Calculated properties

Calculations on Sr4Al2Ge2AsP [Pm] with AM05 (remark: doubtful: it includes the strain energy of another functional's geometry) yield an excess enthalpy over a mechanical mixture of P21/m Sr₂AlGeP and P21/m Sr₂AlGeAs of 0.486 meV atom⁻¹.

With HSE12s, we obtain for a neutral Pt vacancy (site 1 of 2) in Pt2Ni2Cu2Al9 [P3m1] (45-atom cell) a near-Fermi-level density of states (DOS, window half-width ≈ 0.4 eV) of 0.170 states/eV per atom.

With vdW-DF3-opt2, we obtain for ZnPdSr₂(112̄0) [R3m] (8.8 Å film) a vacuum work function of 3.1 eV.

With HSE06, we obtain for MoHfN₂(100) [Pnma] (8.1 Å film) a near-Fermi-level density of states (DOS, window half-width ≈ 0.2 eV) of 0.278 states/eV per atom.

Calculations on Va_Sn[0] in SnBa₃N [P6₃/mmc] (30-atom cell, from the pure elements) with PET-OMat-S (machine-learned potential) yield an energy of formation of 0.9 eV.

With PBEsol+U, we obtain for Ag₂CuLiCl₄ [I4̄2m] a calculated electronic band gap of 1.8 eV.

Calculations on La3Ni2N3P2 [I4/mmm] with r2SCAN+rVV10 yield a volume of 15 A^3/atom.

With SG4, we obtain for Zn₃RuHf₄(110) [P4/mmm] (11.5 Å film) (remark: doubtful: it includes the strain energy of another functional's geometry) a surface energy σ of 2.1 J m⁻².

Calculations on a (0001) thin film of Rh (about 13 Å thick, with Ni for the outermost Rh) with LDA yield a near-Fermi-level density of states (DOS, window half-width ≈ 0.2 eV) of 1.910 states/eV per atom, a spin polarisation of the electronic states near the Fermi level of -16.78 % and a maximum site-projected spin moment of 0.646 Bohr magnetons.

With r2SCAN+rVV10, we obtain for Ge substituting for Al (4-fold site) in Ca2Al2O5 [Fmmm] (1 in 8) a calculated largest energy gap near the Fermi level of 1.431 eV and a calculated energy separation between the highest filled and lowest empty states of 0.877 eV.

With r2SCAN, we obtain for In_Ta (3-fold site) in AlTa₃C₂ MAX phase (1 in 24) a substitution energy E_sub of 4.0 eV.

Calculations on ordered TiTa₀.₅Nb₁.₅(010) [P1̄] (16.0 Å film) with r2SCAN yield a surface energy σ of 2.4 J m⁻².

Calculations on Iᵢ[0] in I [P2/c] (32-atom cell, from the pure elements) with PBEsol+D3 (remark: doubtful: it includes the strain energy of another functional's geometry) yield an energy of formation of 1.0 eV.

Calculations on Te substituting for I in Cs2LiCrI6 [P-3m1] (1 in 18) with HSE06 yield a calculated energy separation between the highest filled and lowest empty states of 1.490 eV, a total spin moment per cell of 10 Bohr magnetons and a maximum site-projected spin moment of 3.289 Bohr magnetons.

With PBEsol, we obtain for ZnCu₂Sc₃ [P4/mmm] a near-Fermi-level density of states (DOS, window half-width ≈ 0.4 eV) of 0.853 states/eV per atom.

With EV93, we obtain for NiY₂N₂(001) [I4/mmm] (11.9 Å film) a near-Fermi-level density of states (DOS, window half-width ≈ 0.2 eV) of 0.406 states/eV per atom.